Calculated properties

crystal  symmetry  method  result
PdRhTe3  Cmc21  r2SCAN  Fermi-level density of states g(E_F) in the presence of SOC 0.63 per eV per atom
MoRuZr2  P4/mmm, No. 123  r2SCAN  E_f -0.3 eV per atom
B4CaCo  Pbam, No. 55  r2SCAN  avg. Bader charge (Ca) 1.36 e; avg. Bader charge (Co) 0.33 e; avg. Bader charge (B) -0.42 e
Mg2Pd9W  P4/mmm, No. 123  r2SCAN  nearest-neighbour Pd–Pd distance 2.71 Å; W–Pd nearest-neighbor distance 2.71 Å; Mg–Pd nearest-neighbor distance 2.75 Å
B4Nb2Ti  Immm, No. 71  r2SCAN  DOS(E_F) 0.18 per eV per atom
Li8LuO6  R-3, No. 148  HSE06  theoretical E_g (one spin channel) 7.35 eV
AgPtSr3  P2_1/c, No. 14  r2SCAN  main component V_zz of the EFG tensor at Ag -5.36 ×10²¹ V/m²; η_Q(Ag) 0.38
MgCrO(PO4)  C2/c  r²SCAN+U  V/N 11 Å^3/atom
Sr2Pt4Al3  Cmce  r2SCAN  imaginary part of the interband dielectric function at 3 eV 9.7; imaginary part of the interband dielectric function at 5 eV 5.4
IrMgPdSc  P4mm, No. 99  r2SCAN  Fermi-level density of states g(E_F) in the presence of SOC 0.20 per eV per atom
Al3Au4Ca2Cu  P-4m2, No. 115  r2SCAN  real part of the relative permittivity at 633 nm -15; imaginary relative permittivity (2nk) at 633 nm 13
K3Se2Te2V  Fmm2, No. 42  r²SCAN+rVV10 shifted to the HSE06 gap  refractive index n along [100] at λ = 589 nm 2.94; index of refraction for b-polarized light (589 nm) 3.07; n (E ∥ c, λ = 589 nm) 3.22
Al6AuLa2Pt  P4mm, No. 99  r2SCAN  La 5d partial density of states at the Fermi level per eV per La atom 0.71; La 4f partial density of states at the Fermi level per eV per La atom 0.084; Pt 5d partial density of states at the Fermi level per eV per Pt atom 0.19; Au 5d partial density of states at the Fermi level per eV per Au atom 0.060; Al 3p partial density of states at the Fermi level per eV per Al atom 0.29
Gd2Ge5Ru3  Ibam, No. 72  r2SCAN  average atomic basin volume of gadolinium from Bader analysis 17.0 Å^3; average atomic basin volume of ruthenium from Bader analysis 19.0 Å^3; average atomic basin volume of germanium from Bader analysis 17.2 Å^3
K4Pu3Se8Th  R-3m, No. 166  r²SCAN+rVV10  E_f -1.9 eV per atom
Be2SeS  I-42d  r2SCAN  main component V_zz of the EFG tensor at S 0.58 ×10²¹ V/m²; η_Q(S) 0.00; magnitude of the S quadrupole coupling constant 0.971 MHz; S NQR frequency ν_NQR (highest line) 0.486 MHz